Calculated properties

CuAu-I ordered InGaAs2 (P-4m2), C migration by the interstitial mechanism, an ordered alloy, path: the lowest for long-range travel within one plane, charge +2; HSE06 hybrid DFT (remark: a rival form or path lies close; not checked against measurements); activation volume for migration (positive when the barrier increases with pressure) 4.0 Å^3; biaxial strain sensitivity of the activation energy for migration, (001) plane, tension positive 18 meV/%; (∂E_m/∂ε)_min over orientations, uniaxial stress along [100] in the tetragonal setting, tension positive -38 meV/%; max. dE_m/dε over orientations (uniaxial stress ∥ [100], tetragonal cell, tensile ε > 0) 56 meV/%
zinc-blende GaAs, interstitial Ti (Ti(i)) diffusion, path: the lowest for long-range travel, charge +1; r2SCAN meta-GGA (remark: this method missed its lab check); activation volume for migration (positive when the barrier increases with pressure) 11.9 Å^3; dE_m/dε for in-plane biaxial strain, (001) plane (ε > 0 in tension, min. over orientations) -63 meV/%; maximum ∂E_m/∂ε_biax over orientations, (001) plane, tensile strain positive -58 meV/%; lowest (signed) strain coefficient of the migration energy among orientations, under uniaxial tension along [110] -54 meV/%; (∂E_m/∂ε)_max over orientations, uniaxial stress along [110], tension positive -2 meV/%
fcc Ir, diffusion of the In(Ir)-V(Ir) complex, path: the lowest for long-range travel; RPBE (remark: the same calculation in PBEsol missed its lab check); activation volume for migration (positive when the barrier increases with pressure) 3.6 Å^3; dE_m/dε for in-plane biaxial strain, (111) plane (ε > 0 in tension, min. over orientations) -154 meV/%; maximum ∂E_m/∂ε_biax over orientations, (111) plane, tensile strain positive -71 meV/%; lowest (signed) strain coefficient of the migration energy among orientations, under uniaxial tension along [100] -183 meV/%; (∂E_m/∂ε)_max over orientations, uniaxial stress along [100], tension positive 59 meV/%
periclase (MgO), interstitial Ag (Ag(i)) diffusion, path: the lowest for long-range travel, charge +1; DFT (PBEsol) (remark: a rival form or path lies close; not checked against measurements); activation volume for migration (positive when the barrier increases with pressure) 0.0 Å^3; dE_m/dε for in-plane biaxial strain, (001) plane (ε > 0 in tension, min. over orientations) -274 meV/%; maximum ∂E_m/∂ε_biax over orientations, (001) plane, tensile strain positive 136 meV/%; lowest (signed) strain coefficient of the migration energy among orientations, under uniaxial tension along [110] -160 meV/%; (∂E_m/∂ε)_max over orientations, uniaxial stress along [110], tension positive 64 meV/%
MnP-type NiSi (Pnma), Nb migration by the vacancy mechanism, path: the lowest for long-range travel along one line, on Ni's site, paired with a vacancy of Ni; RPBE (remark: a rival form or path lies close; not checked against measurements); activation volume for migration (positive when the barrier increases with pressure) 3.5 Å^3; biaxial strain sensitivity of the activation energy for migration, (001) plane, tension positive -133 meV/%; strain coefficient of the migration energy under uniaxial tension along [100] -137 meV/%
wurtzite GaN (P63mc), As migration by the vacancy mechanism, path: the lowest for long-range travel, on N's site, paired with a vacancy of N, charge +1; r2SCAN meta-GGA (remark: a rival form or path lies close; not checked against measurements); activation volume for migration (positive when the barrier increases with pressure) 4.2 Å^3; biaxial strain sensitivity of the activation energy for migration, (001) plane, tension positive -88 meV/%; lowest (signed) strain coefficient of the migration energy among orientations, under uniaxial tension along [100] -89 meV/%; (∂E_m/∂ε)_max over orientations, uniaxial stress along [100], tension positive 67 meV/%
InGaZnO4 (P2/m), Fe migration by the interstitial mechanism, with its cations ordered, path: the lowest for long-range travel along one line, charge +2; r2SCAN meta-GGA (remark: a rival form or path lies close; not checked against measurements); activation volume for migration (positive when the barrier increases with pressure) -3.4 Å^3
cubic Y2O3 (Ia-3), F migration by the vacancy mechanism, path: the lowest for long-range travel, on O's site, paired with a vacancy of O, charge +1; HSE06 hybrid DFT (remark: a rival form or path lies close; not checked against measurements); activation volume for migration (positive when the barrier increases with pressure) 0.0 Å^3; dE_m/dε for in-plane biaxial strain, (001) plane (ε > 0 in tension, min. over orientations) -105 meV/%; maximum ∂E_m/∂ε_biax over orientations, (001) plane, tensile strain positive 65 meV/%; lowest (signed) strain coefficient of the migration energy among orientations, under uniaxial tension along [110] -62 meV/%; (∂E_m/∂ε)_max over orientations, uniaxial stress along [110], tension positive 32 meV/%
Al (Fm-3m), diffusion of the Zn(Al)-V(Al) complex, path: the lowest for long-range travel; RPBE (remark: a rival form or path lies close; the same calculation in PBEsol missed its lab check); activation volume for migration (positive when the barrier increases with pressure) 3.0 Å^3; dE_m/dε for in-plane biaxial strain, (111) plane (ε > 0 in tension, min. over orientations) -20 meV/%; maximum ∂E_m/∂ε_biax over orientations, (111) plane, tensile strain positive -4 meV/%; lowest (signed) strain coefficient of the migration energy among orientations, under uniaxial tension along [100] -37 meV/%; (∂E_m/∂ε)_max over orientations, uniaxial stress along [100], tension positive 12 meV/%
monoclinic Ga2O3, interstitial K (K(i)) diffusion, path: the lowest for long-range travel along one line, charge +1; r2SCAN meta-GGA (remark: a rival form or path lies close; not checked against measurements); activation volume for migration (positive when the barrier increases with pressure) -0.2 Å^3; biaxial strain sensitivity of the activation energy for migration, (001) plane, tension positive -228 meV/%; strain coefficient of the migration energy under uniaxial tension along [100] -89 meV/%
fcc Rh, diffusion of the In(Rh)-V(Rh) complex, path: the lowest for long-range travel; r2SCAN meta-GGA (remark: the same calculation in PBEsol missed its lab check); activation volume for migration (positive when the barrier increases with pressure) 2.9 Å^3; dE_m/dε for in-plane biaxial strain, (111) plane (ε > 0 in tension, min. over orientations) -97 meV/%; maximum ∂E_m/∂ε_biax over orientations, (111) plane, tensile strain positive -54 meV/%; lowest (signed) strain coefficient of the migration energy among orientations, under uniaxial tension along [100] -136 meV/%; (∂E_m/∂ε)_max over orientations, uniaxial stress along [100], tension positive 54 meV/%
diamond cubic Si, interstitial Fe (Fe(i)) diffusion, path: the lowest for long-range travel, charge 0; HSE06 hybrid DFT (remark: the same calculation in r2SCAN missed its lab check); activation volume for migration (positive when the barrier increases with pressure) 5.9 Å^3; dE_m/dε for in-plane biaxial strain, (001) plane (ε > 0 in tension, min. over orientations) -46 meV/%; maximum ∂E_m/∂ε_biax over orientations, (001) plane, tensile strain positive -45 meV/%; lowest (signed) strain coefficient of the migration energy among orientations, under uniaxial tension along [110] -28 meV/%; (∂E_m/∂ε)_max over orientations, uniaxial stress along [110], tension positive -15 meV/%
HfO2 (Pca21), interstitial C (C(i)) diffusion, path: the lowest for long-range travel along one line, charge -2; HSE06 hybrid DFT (remark: a rival form or path lies close; not checked against measurements); activation volume for migration (positive when the barrier increases with pressure) 4.1 Å^3; biaxial strain sensitivity of the activation energy for migration, (001) plane, tension positive -167 meV/%; strain coefficient of the migration energy under uniaxial tension along [100] -26 meV/%
rock-salt TiN (Fm-3m), diffusion of the C(N)-V(N) complex, path: the lowest for long-range travel; RPBE (remark: a rival form or path lies close; not checked against measurements); activation volume for migration (positive when the barrier increases with pressure) 4.6 Å^3; dE_m/dε for in-plane biaxial strain, (001) plane (ε > 0 in tension, min. over orientations) -322 meV/%; maximum ∂E_m/∂ε_biax over orientations, (001) plane, tensile strain positive -13 meV/%; lowest (signed) strain coefficient of the migration energy among orientations, under uniaxial tension along [100] -131 meV/%; (∂E_m/∂ε)_max over orientations, uniaxial stress along [100], tension positive 121 meV/%
Ag (Fm-3m), Cu migration by the vacancy mechanism, path: the lowest for long-range travel, on Ag's site, paired with a vacancy of Ag; r2SCAN meta-GGA (remark: a rival form or path lies close; the same calculation in PBEsol missed its lab check); activation volume for migration (positive when the barrier increases with pressure) 3.3 Å^3; dE_m/dε for in-plane biaxial strain, (111) plane (ε > 0 in tension, min. over orientations) -34 meV/%; maximum ∂E_m/∂ε_biax over orientations, (111) plane, tensile strain positive -13 meV/%; lowest (signed) strain coefficient of the migration energy among orientations, under uniaxial tension along [100] -40 meV/%; (∂E_m/∂ε)_max over orientations, uniaxial stress along [100], tension positive 15 meV/%
alpha-Al2O3 (R-3c), interstitial Ag (Ag(i)) diffusion, path: the lowest for long-range travel within one plane, charge +1; r2SCAN meta-GGA (remark: a rival form or path lies close; not checked against measurements); activation volume for migration (positive when the barrier increases with pressure) -0.1 Å^3; biaxial strain sensitivity of the activation energy for migration, (001) plane, tension positive -36 meV/%; lowest (signed) strain coefficient of the migration energy among orientations, under uniaxial tension along [100] -101 meV/%; (∂E_m/∂ε)_max over orientations, uniaxial stress along [100], tension positive 78 meV/%
C (Fd-3m), B migration by the vacancy mechanism, path: the lowest for long-range travel, on C's site, paired with a vacancy of C, charge -1; DFT (PBEsol) (remark: the same calculation in r2SCAN missed its lab check); activation volume for migration (positive when the barrier increases with pressure) -0.7 Å^3; dE_m/dε for in-plane biaxial strain, (001) plane (ε > 0 in tension, min. over orientations) 16 meV/%; maximum ∂E_m/∂ε_biax over orientations, (001) plane, tensile strain positive 62 meV/%; lowest (signed) strain coefficient of the migration energy among orientations, under uniaxial tension along [110] -122 meV/%; (∂E_m/∂ε)_max over orientations, uniaxial stress along [110], tension positive 183 meV/%
4H-SiC (P63mc), interstitial B (B(i)) diffusion, path: the lowest for long-range travel within one plane, charge +3; DFT (PBEsol) (remark: a rival form or path lies close; not checked against measurements); activation volume for migration (positive when the barrier increases with pressure) 3.4 Å^3; biaxial strain sensitivity of the activation energy for migration, (001) plane, tension positive -47 meV/%; lowest (signed) strain coefficient of the migration energy among orientations, under uniaxial tension along [100] -43 meV/%; (∂E_m/∂ε)_max over orientations, uniaxial stress along [100], tension positive 30 meV/%
α-Ti (P63/mmc), interstitial B (B(i)) diffusion, path: the lowest for long-range travel within one plane; DFT (PBEsol) (remark: this method missed its lab check); activation volume for migration (positive when the barrier increases with pressure) -1.9 Å^3; biaxial strain sensitivity of the activation energy for migration, (001) plane, tension positive -5 meV/%; lowest (signed) strain coefficient of the migration energy among orientations, under uniaxial tension along [100] -55 meV/%; (∂E_m/∂ε)_max over orientations, uniaxial stress along [100], tension positive 26 meV/%
wurtzite AlN (P63mc), Ru migration by the interstitial mechanism, path: the lowest for long-range travel within one plane, charge +2; DFT (PBEsol) (remark: a rival form or path lies close; not checked against measurements); activation volume for migration (positive when the barrier increases with pressure) 6.4 Å^3; biaxial strain sensitivity of the activation energy for migration, (001) plane, tension positive 45 meV/%; lowest (signed) strain coefficient of the migration energy among orientations, under uniaxial tension along [100] -53 meV/%; (∂E_m/∂ε)_max over orientations, uniaxial stress along [100], tension positive 57 meV/%
rhombohedral AlLaO3, interstitial F (F(i)) diffusion, path: the lowest for long-range travel, charge -1; DFT (PBEsol) (remark: rough, as the host's stress is far from linear; a rival form or path lies close; depends on the cell's size; not checked against measurements); activation volume for migration (positive when the barrier increases with pressure) 5.3 Å^3; biaxial strain sensitivity of the activation energy for migration, (001) plane, tension positive -431 meV/%; lowest (signed) strain coefficient of the migration energy among orientations, under uniaxial tension along [100] -181 meV/%; (∂E_m/∂ε)_max over orientations, uniaxial stress along [100], tension positive 95 meV/%
B1 ZrN, diffusion of the S(N)-V(N) complex, path: the lowest for long-range travel; RPBE (remark: a rival form or path lies close; not checked against measurements); activation volume for migration (positive when the barrier increases with pressure) 4.5 Å^3; dE_m/dε for in-plane biaxial strain, (001) plane (ε > 0 in tension, min. over orientations) -389 meV/%; maximum ∂E_m/∂ε_biax over orientations, (001) plane, tensile strain positive 39 meV/%; lowest (signed) strain coefficient of the migration energy among orientations, under uniaxial tension along [100] -160 meV/%; (∂E_m/∂ε)_max over orientations, uniaxial stress along [100], tension positive 192 meV/%
α-quartz GeO2 (P3121), As migration by the interstitial mechanism, path: the lowest for long-range travel along one line, charge +3; r2SCAN meta-GGA (remark: a rival form or path lies close; not checked against measurements); activation volume for migration (positive when the barrier increases with pressure) -6.5 Å^3; biaxial strain sensitivity of the activation energy for migration, (001) plane, tension positive 33 meV/%; lowest (signed) strain coefficient of the migration energy among orientations, under uniaxial tension along [100] -17 meV/%; (∂E_m/∂ε)_max over orientations, uniaxial stress along [100], tension positive 61 meV/%
monoclinic ZrO2 (P21/c), Hf migration by the vacancy mechanism, path: the lowest for long-range travel along one line, on Zr's site, paired with a vacancy of Zr, charge -4; HSE06 hybrid DFT (remark: a rival form or path lies close; not checked against measurements); activation volume for migration (positive when the barrier increases with pressure) -1.9 Å^3; biaxial strain sensitivity of the activation energy for migration, (001) plane, tension positive -32 meV/%; strain coefficient of the migration energy under uniaxial tension along [100] -14 meV/%
diamond-cubic Ge (Fd-3m), H migration by the interstitial mechanism, path: the lowest for long-range travel, charge +1; HSE06 hybrid DFT (remark: the same calculation in r2SCAN missed its lab check); activation volume for migration (positive when the barrier increases with pressure) -5.2 Å^3; dE_m/dε for in-plane biaxial strain, (001) plane (ε > 0 in tension, min. over orientations) 21 meV/%; maximum ∂E_m/∂ε_biax over orientations, (001) plane, tensile strain positive 36 meV/%; lowest (signed) strain coefficient of the migration energy among orientations, under uniaxial tension along [110] 3 meV/%; (∂E_m/∂ε)_max over orientations, uniaxial stress along [110], tension positive 18 meV/%
fcc Au, diffusion of the Mn(Au)-V(Au) complex, path: the lowest for long-range travel; RPBE (remark: a rival form or path lies close; the same calculation in PBEsol missed its lab check); activation volume for migration (positive when the barrier increases with pressure) 3.6 Å^3; dE_m/dε for in-plane biaxial strain, (111) plane (ε > 0 in tension, min. over orientations) -19 meV/%; maximum ∂E_m/∂ε_biax over orientations, (111) plane, tensile strain positive -13 meV/%; lowest (signed) strain coefficient of the migration energy among orientations, under uniaxial tension along [100] -43 meV/%; (∂E_m/∂ε)_max over orientations, uniaxial stress along [100], tension positive 18 meV/%
zircon (ZrSiO4), interstitial F (F(i)) diffusion, path: the lowest for long-range travel along one line, charge -1; DFT (PBEsol) (remark: a rival form or path lies close; not checked against measurements); activation volume for migration (positive when the barrier increases with pressure) -0.2 Å^3; biaxial strain sensitivity of the activation energy for migration, (001) plane, tension positive 39 meV/%; lowest (signed) strain coefficient of the migration energy among orientations, under uniaxial tension along [100] -2 meV/%; (∂E_m/∂ε)_max over orientations, uniaxial stress along [100], tension positive 39 meV/%
bixbyite In2O3 (Ia-3), interstitial Be (Be(i)) diffusion, path: the lowest for long-range travel, charge +2; HSE06 hybrid DFT (remark: a rival form or path lies close; not checked against measurements); activation volume for migration (positive when the barrier increases with pressure) -4.9 Å^3; dE_m/dε for in-plane biaxial strain, (001) plane (ε > 0 in tension, min. over orientations) -33 meV/%; maximum ∂E_m/∂ε_biax over orientations, (001) plane, tensile strain positive 120 meV/%; lowest (signed) strain coefficient of the migration energy among orientations, under uniaxial tension along [110] -43 meV/%; (∂E_m/∂ε)_max over orientations, uniaxial stress along [110], tension positive 124 meV/%
bcc Mo, interstitial F (F(i)) diffusion, path: the lowest for long-range travel; DFT (PBEsol) (remark: this method missed its lab check); activation volume for migration (positive when the barrier increases with pressure) 0.1 Å^3; dE_m/dε for in-plane biaxial strain, (110) plane (ε > 0 in tension, min. over orientations) -124 meV/%; maximum ∂E_m/∂ε_biax over orientations, (110) plane, tensile strain positive 24 meV/%; lowest (signed) strain coefficient of the migration energy among orientations, under uniaxial tension along [100] -68 meV/%; (∂E_m/∂ε)_max over orientations, uniaxial stress along [100], tension positive 33 meV/%
Nb (Im-3m), Nb vacancy hopping, path: a nearest-neighbour hop; DFT (PBEsol) (remark: an unconfirmed saddle; this method missed its lab check); activation volume for migration (positive when the barrier increases with pressure) -0.1 Å^3
zinc-blende InP (F-43m), diffusion of the Ga(In)-V(In) complex, path: the lowest for long-range travel, charge -3; HSE06 hybrid DFT (remark: the same calculation in r2SCAN missed its lab check); activation volume for migration (positive when the barrier increases with pressure) -0.8 Å^3; dE_m/dε for in-plane biaxial strain, (001) plane (ε > 0 in tension, min. over orientations) -48 meV/%; maximum ∂E_m/∂ε_biax over orientations, (001) plane, tensile strain positive 105 meV/%; lowest (signed) strain coefficient of the migration energy among orientations, under uniaxial tension along [110] -24 meV/%; (∂E_m/∂ε)_max over orientations, uniaxial stress along [110], tension positive 61 meV/%
W (Im-3m), Ru migration by the vacancy mechanism, path: the lowest for long-range travel, on W's site, paired with a vacancy of W; RPBE (remark: the same calculation in PBEsol missed its lab check); activation volume for migration (positive when the barrier increases with pressure) 0.5 Å^3; dE_m/dε for in-plane biaxial strain, (110) plane (ε > 0 in tension, min. over orientations) -80 meV/%; maximum ∂E_m/∂ε_biax over orientations, (110) plane, tensile strain positive 35 meV/%; lowest (signed) strain coefficient of the migration energy among orientations, under uniaxial tension along [100] -20 meV/%; (∂E_m/∂ε)_max over orientations, uniaxial stress along [100], tension positive 4 meV/%